DFT results

At the HSE06 hybrid DFT level, B on N's site in BN (F-43m) (charge 0, spin 1, about Cs symmetry, nucleus: B with 3 N at 1.55 to 1.58 Å and 1 B at 1.59 Å, 1.59 Å from the atom with the most spin) (remark: the ground state is unsure) shows a boron-11 quadrupole coupling constant (QCC) of -2.25 MHz, a η_EFG of 0.13, an atomic spin population (Voronoi partitioning) of 0.018 electrons and a Ns↑ − Ns↓ in the atom's PAW sphere of -0.002 electrons.